Within r2SCAN+rVV10, Sn3BiTe2 (P-3m1) is found to have a ⟨ε_2^inter⟩ (λ = 800–2500 nm) of 56.6, a ⟨σ_abs⟩/V over the 700–1350 nm band for a small sphere in H₂O of 2.9 μm² per μm³ and a ⟨σ_abs⟩/V over the 400–700 nm band for a small sphere in H₂O of 13.9 μm² per μm³.